We ran PBEsol ΔSCF on r2SCAN+rVV10 geometries on a C atom (bonded to 2 H and 2 C; one of 2 alike) of intact adsorbed BuOH on (2×2)-O_hcp/Ru(0001) at θ_O = 0.25 (at a coverage of 0.99/nm²) (remark: not checked against measurements; the hole is probably overscreened in this small cell) and found that its core-level C 1s binding-energy shift (relative to C bonded to 2 H and 2 C in gaseous BuOH, a mean over 2 such atoms, after adding the adsorbate-free surface's work function) is -0.64 eV.
We ran binary-encounter-Bethe (BEB) theory on G0W0 levels//ωB97X-D3(BJ) on gaseous Ge(GeH3)Cl3 (name: trichloro(germyl)germane) (remark: not checked against measurements) and found that its total electron impact ionisation cross-section at 100 eV is 16.9 Å², its total electron impact ionisation cross-section at 200 eV is 12.7 Å², its total electron impact ionisation cross-section at 500 eV is 7.13 Å² and its total electron impact ionisation cross-section at 1000 eV is 4.24 Å².
When a pair made of a La-on-Hf substitution and a La-on-Hf substitution in monoclinic hafnium(IV) oxide (charge -1, spin 1/2, about C1 symmetry, nucleus: O with 3 Hf at 2.06 to 2.13 Å, 2.51 Å from the atom with the most spin) is calculated with DD-PBE0 on HSE06 geometries (remark: this charge is never the stable one), the ¹⁷O isotropic hyperfine coupling constant is -17.6 MHz, the ¹⁷O anisotropic HFCC A_aniso (A∥ = A_iso + 2A_aniso) is -14.2 MHz and the atomic spin population (Voronoi partitioning) is 0.082 electrons.
When a pair made of an Al-on-Hf substitution and an Al-on-Hf substitution in hafnium zirconate (HfZrO4) in Pc, monoclinic (polar orthorhombic phase, Hf and Zr in alternate (001) planes, charge -1, spin 1/2, about C1 symmetry, nucleus: O with 1 Al at 2.03 Å, 1 Hf at 2.05 Å, 1 Zr at 2.18 Å and 1 O at 2.24 Å, 2.24 Å from the atom with the most spin) is calculated with DFT-HSE06 (remark: this charge is never the stable one), the ¹⁷O isotropic hyperfine coupling constant is -63.8 MHz, the ¹⁷O anisotropic HFCC A_aniso (A∥ = A_iso + 2A_aniso) is -38.8 MHz, the CQ(¹⁷O) is -2.61 MHz, the η is 0.46, the atomic spin population (Voronoi partitioning) is 0.232 electrons and the atomic s spin population ρs (PAW sphere) is 0.009 electrons.
We ran DFT (LDA) on parallel bilayer GaS sliding from the AbbA BccB to the AbbA CaaC configuration (P = 1 GPa along the layer normal, ABC notation starting at the bottom, uppercase for anion sites) (remark: not checked against measurements) and found that its fixed lattice constant (a = a_monolayer) is 3.532 Å, its change in the electrostatic potential offset (upper vacuum plateau minus lower) is 65.1 mV, its switchable out-of-plane polarization P_2D (half the absolute change in dipole per area) is 0.288 pC/m, its potential energy barrier for sliding one layer over the other is 21.92 meV per unit cell, its E_barrier/A for interlayer sliding is 2.028 meV/Å^2 and its τ_max for interlayer sliding is 504 MPa.
When the etch step (*Ge)2(*GeH)Ge• + C2F6(g) → (*Ge)2(*GeH)GeF + CF3(CF2)(g) (the dangling bond taking F from C2F6) on H-terminated Ge(100)-(2×1) (one H per dimer atom) (simulation cell of 1.28 nm²) is calculated with RPBE//r2SCAN+rVV10 (remark: r2SCAN+rVV10 missed its lab check on barriers; semilocal DFT tends to lower or remove radicals' barriers), the activation energy from the adsorbed state is 1.06 eV, the TS energy relative to isolated reactants is 1.24 eV, the ΔE‡_rev (adsorbed products → TS) is 0.66 eV and the overall energy barrier (largest increase from any state to a subsequent one, including desorption) is 1.24 eV.
When interstitial Pt at the perfect 60° dislocation in elemental silicon (Si) in Fd-3m, cubic (Burgers vector 1/2⟨110⟩, line along ⟨110⟩, glide plane (111), core structure: glide set, with a 5/7 ring and its core atoms paired along the line, one defect per 15.4 Å of line) is calculated with HSE06 on r2SCAN geometries (remark: the same calculation in r2SCAN missed its lab check), the segregation energy to the dislocation for charge state 0, sign chosen so that positive means attraction is 1.42 eV.
We ran DFT-r2SCAN on heavily doped InAs (F-43m) with 1.56% substitution of In by B ([B] = 2.8×10²⁰ cm⁻³) (ordered neutral dopants, lattice constants fixed at pristine r2SCAN+rVV10 values) (remark: not checked against measurements) and found that its mean Δa/a0 (free cell) is -0.328 %, its lattice strain Δa/a0 normalised by the number of dopant atoms per unit volume is -11.82 Å3 and its calculated change in Eg due only to the lattice strain from the dopants is 0.054 eV.
When a metal with a share of the trapped electrons at interstitial H (charge -1; with two electrons trapped on metals) in In-Ga-O in the amorphous phase (In:Ga at. ratio 3:1) is calculated with HSE06 ΔSCF on r2SCAN geometries (remark: not checked against measurements; a learned potential made the glass; some sites may ionize in a larger cell; some sites aren't minima in HSE06; some sites include a lasting rearrangement of the glass; most sites are probably less stable than at charge +1), the 1σ spread of the Ga 2p core-level binding-energy shift over 8 sites where that atom is Ga is 0.32 eV.
We ran RPBE on r2SCAN geometries on Ca diffusing by the vacancy mechanism in Al1 C1 Ta2 in P63/mmc, hexagonal (starting from Ca_Al + V_Al, lowest-energy pair with Ca moved to the Ta site) (remark: the same calculation in r2SCAN missed its lab check; an upper bound) and found that its diffusion activation energy at constant vacancy concentration is 0.77 eV.
When amorphous InGaZnO4 with an O vacancy, quenched at a rate of 3 K/ps (3-site average, 2 In + 1 Ga around O) is calculated with DFT-HSE06 (remark: a learned potential made the glass; not checked against measurements; the RPA puts such levels lower in energy; leaves out sites that trap nothing; some of its traps are shallow in r2SCAN, and may ionise in a larger cell), the charge-state transition level (0/2+) under the CBM is -0.12 eV and the (+2/0) charge transition level below the conduction band minimum, after any downhill hop in each charge state is -0.12 eV.
We ran HSE06 on r2SCAN geometries on an O atom (bonded to 2 In and 1 Ga; 2.87 Å from the defect) at an O vacancy with two H 3.5 and 4.1 Å away (charge 0; as two H on metals; the missing O was bonded to 1 In and 2 Ga; the metals nearest to the vacant site are Ga at 2.0 Å, In at 2.0 Å, Ga at 2.3 Å, In at 3.0 Å and In at 3.5 Å) in In-Ga-O in the amorphous phase (In:Ga at. ratio 1:2) (remark: such values missed their lab check; a learned potential made the glass) and found that its ¹⁷O quadrupolar coupling constant C_Q is 5.56 MHz.
When wet-chemical scission of the titanium silicate model compound Ti(OSiH3)2(OH)–OSiH3 at its Ti–O bond by aqueous H2O2 along a pathway that conserves the O–O bond (1 M etchant, 3 more waters treated explicitly, bond from the metal to the incoming group forms first) is calculated with r2SCAN-D4/SMD//B3LYP-D4 (remark: this method missed its lab check; the change with temperature is unreliable; the metal has fewer neighbors than in many solids, so may react far more easily than its film; the metal may hold too few waters; ωB97M-V's barriers on metals are below measured ones; forms with a further bridge, which can be much lower, were left out), the log10 of the pseudo-first-order Eyring rate constant per bond in s⁻¹ at 80 °C and 1 mol/L etchant is 7.7.
When an O atom (bonded to 3 Ga; 2.92 Å from the defect) at an O vacancy holding one H (charge +1; as H on metal; the missing O was bonded to 1 In and 2 Ga; nearest metals Ga at 1.9 Å, In at 2.1 Å, Ga at 2.4 Å, Zn at 2.8 Å and In at 3.6 Å) in amorphous In-Ga-Zn oxide (In:Ga:Zn = 1:2:1) is calculated with DFT-r2SCAN (remark: such values missed their lab check; a learned potential made the glass), the ¹⁷O quadrupolar coupling constant C_Q is 5.20 MHz and the quadrupole asymmetry parameter η is 0.84.
We ran HISS on a pair made of a Ti-on-Si substitution and a Mg-on-Si substitution in beta-trisilicon tetranitride (net spin moment: 1 μB for charge +1, 0 μB for charge 0) (remark: such values missed their lab check) and found that its vertical luminescence energy for conduction-band electron capture, initial defect charge +1 is 4.99 eV and its E_abs for hole photoemission to the valence band from q = +1 (vertical) is 1.64 eV.
When gaseous InH2(tBu) (name: (tert-butyl)dihydridoindium) is calculated with G0W0@ωB97X-D3(BJ)//ωB97X-D3(BJ) (remark: not checked against measurements), the electron binding energy of occupied level 2, numbered downward from the highest with degenerate levels taken together is 10.3 eV, the electron binding energy of occupied level 3, numbered downward from the highest with degenerate levels taken together is 11.8 eV, the electron binding energy of occupied level 4, numbered downward from the highest with degenerate levels taken together is 13.2 eV, the electron binding energy of occupied level 5, numbered downward from the highest with degenerate levels taken together is 13.4 eV, the electron binding energy of occupied level 6, numbered downward from the highest with degenerate levels taken together is 13.7 eV and the electron binding energy of occupied level 7, numbered downward from the highest with degenerate levels taken together is 15.0 eV.
We ran r2SCAN+rVV10 on wurtzite-type GaN with gadolinium substituted on 33.3% of the cation sites ((0001) thin film, -1% epitaxial strain, one Ga32Gd16N48 SQS supercell, lowest unconstrained path found for ferroelectric switching of 48 f.u.) (remark: 4f levels left out) and found that its volume per cation at the transition state is 27.03 Å3, its c/a ratio at the transition state is 1.631 and its calculated energy band gap (at the transition state) is 1.91 eV.
We ran optB86b-vdW on r2SCAN geometries on vanadium diffusing by the vacancy mechanism in titanium trialuminide (TiAl3) in I4/mmm, tetragonal (from substitutional V on the Al sublattice plus an Al vacancy, the most stable pair having V on an Ti site) (remark: not checked against measurements; a lower, disordered structure isn't counted; an upper bound; activation energies built on it missed their lab check) and found that its migration energy in the (001) plane is 1.17 eV, its upper bound on the 3D migration barrier is 1.47 eV and its highest transition-state energy among the impurity hops, referenced to the ground-state impurity–vacancy complex is 0.89 eV.
When the reaction Ta-N + CH3OH → Ta-OCH3 + H-N of one molecule with one Ta-N bond in a-Ta3N5 (at one representative 2.04 Å Ta–N bond, attacked Ta coordinated by 6 N, leaving N by 4 Ta at 99°, 112° and 127° to that bond) is calculated with r2SCAN+rVV10 (remark: this method missed its lab check on reaction energies; a learned potential made the glass; other bonds change too; the search is unsure in glasses with a metal; the molecule splits at another bond first; the attacked bond doesn't fully break), the net reaction energy E_rxn (reference: molecule in vacuum and empty glass matrix, negative values favorable) is 1.00 eV.
When the reaction Mo(C6H6)2* → Mo(cyclo[CCHCHCHCHCH])(C6H6)* + H* on Si-terminated tetragonal MoSi2(112) precovered with 4.8 CH3 per nm² (1.65 nm² cell) is calculated with RPBE//rev-vdW-DF2 (remark: the barrier may be too high, as the path starts above the reactants' lowest state; the barrier may be too low, as DFT didn't follow the whole path; DFT didn't follow the whole path; the reactant is unbound in this method, so this means little), the reaction barrier measured from the adsorbed reactant is 2.55 eV.
When Fe on La's site in hexagonal La2O3 in P-3m1 (charge +1, spin 3, about Cs symmetry, nucleus: La with 7 O at 2.32 to 2.73 Å, 3.38 Å from the atom with the most spin, mean of 2 alike) is calculated with PBEsol on HSE06 geometries (remark: hardly checked against measurements for such a metal; not a gapped ground state in this method; the isotropic part lacks core polarization), the ¹³⁹La isotropic hyperfine coupling constant is 5.47 MHz and the b(¹³⁹La) (A∥ = a_iso + 2b) is 1.13 MHz.
We ran DFT-PBEsol on a N-on-Se substitution in zinc monoselenide (ZnSe) (q = -1) and found that its d(N–Zn) for the 4 closest Zn atoms is 1.96 Å and its k_stretch(N–Zn) for the 4 nearest Zn atoms is 7.2 eV/Å².
We ran r2SCAN+rVV10 on rescaled r2SCAN geometries on the bound S–vacancy pair, with the vacancy on the Si site, in trinickel silicide (Ni3Si) in Pm-3m, cubic (remark: not checked against measurements; the small cell strains the interstitial, raising its energy) and found that its log₁₀ cv for 50% S trapping at 100 °C (cv in vacancies per host atom) is -78.1, its log₁₀ cv for 50% S trapping at 400 °C (cv in vacancies per host atom) is -43.7 and its log₁₀ cv for 50% S trapping at 800 °C (cv in vacancies per host atom) is -27.8.
When the reaction Ir(EtCp)(cod)* → Ir(cyclo[CCH2CH2CHCHCH2CH2CH])(EtCp)* + H* on Ir(100) (cod: 1,5-cyclooctadiene) is calculated with RPBE//rev-vdW-DF2 (remark: the reactant is unbound in this method, so this means little), the reaction barrier measured from the adsorbed reactant is 0.93 eV.
We ran r2SCAN ΔSCF on the O atom (of those within 4 Å) whose 1s level changes most at an O vacancy (charge +2) in In-Zn-O in the amorphous phase (In:Zn at. ratio 5:1) (remark: not checked against measurements; a learned potential made the glass; some sites aren't minima in HSE06; some sites include a lasting rearrangement of the glass) and found that its O 1s XPS BE shift variability between sites (1 SD, n = 34) is 0.37 eV.
We ran PBEsol ΔSCF on r2SCAN geometries on a Mo atom (bonded to 1 Si at 2.50 Å and 12 Mo at 2.68 to 3.14 Å; bonded to the added Si; 2.3 Å into the electrode from the electrode's outer plane) at Si on Mo's site (0.3 Å into the electrode from the electrode's outer plane) in a stack of Mo(110)–amorphous Al2O3–Mo(110) junction with O added at an areal density of 6.2 nm⁻² (remark: atoms' shifts narrowly missed their lab check; one small model of the interface; the stack has a lower, rebuilt form) and found that its Mo 3d core-level shift relative to the same atom in the defect-free structure is -0.18 eV, its initial-state term of ΔEB(Mo 3d) relative to the same atom in the defect-free model is -0.21 eV and its final-state component of the Mo 3d CLS vs. the same atom in the defect-free cell is 0.03 eV.
We ran DFT-HSE06 on a pair made of Sn at a substitutional site and Mg at a substitutional site in carbon (C) in Fd-3m, cubic (charge -1, spin 1/2, about C1 symmetry, nucleus: Mg with 9 C at 1.82 to 2.07 Å and 1 Sn at 2.30 Å, part of the defect, 1.82 Å from the atom with the most spin) (remark: the isotropic part lacks core polarization) and found that its smallest-magnitude principal value of the ²⁵Mg hyperfine tensor is 2.89 MHz, its intermediate-magnitude principal value of the ²⁵Mg hyperfine tensor is 3.57 MHz and its ²⁵Mg principal hyperfine coupling constant of largest magnitude is 4.22 MHz.
We ran rev-vdW-DF2 on H2 on Mo3Si(110) with Si termination and an O precoverage of 14.8 per nm² (in-plane cell area 1.35 nm²) (remark: this method missed its lab check on clean surfaces; the surface itself rearranges; the layer rearranges into a lower form than its reference; it binds differently on the clean surface) and found that its adsorption energy penalty vs. the clean surface (positive = weaker binding) is 0.31 eV.
We ran rev-vdW-DF2 on r2SCAN+rVV10 geometries on one N2 molecule in a-GeSe (most stable location in one simulation box, center-to-nearest-atom distance in undisturbed glass: 2.8 Å, shortest contact: N···Se 2.94 Å) (remark: not checked against measurements; a learned potential made the glass) and found that its solution energy E_sol (gas-phase reference, negative = bound) is 0.34 eV.
When a single Ir adatom on the Os(0001) surface is calculated with DFT-PBEsol (remark: the same calculation in r2SCAN+rVV10 missed its lab check on metal adatoms), the atomic adsorption energy with respect to the isolated atom (negative means binding) is -7.269 eV.
When the gas-phase ligand exchange NiCl2 + SiH2Cl2 → NiHCl + SiHCl3 is calculated with ωB97M-V//ωB97X-D3(BJ) (ωB97X-V for some structures) (remark: not checked against measurements), the relative enthalpy of the triplet transition state for step 1 of 2 at 298 K (separated reactants = 0) is 23.1 kJ/mol.
When a C dangling bond (backed by three Si, a C adatom over a second-layer C) with added Cl near the interface of SiO2 on the polar faces of 4H-SiC (0.4 Å into a-SiO2 from interface 1 (a-SiO2 on Si-face (0001) 4H-SiC)) is calculated with HISS (remark: one site in one model; the site was built around H, so may be tight; a lower structure may be missing; not checked against measurements), the passivation energy (negative if exothermic) relative to molecular Cl2, for EF at the 4H-SiC mid-gap is -0.64 eV and the reaction energy of passivation by HCl with 1/2 H2 released (negative if exothermic), EF at mid-gap of 4H-SiC is 0.38 eV.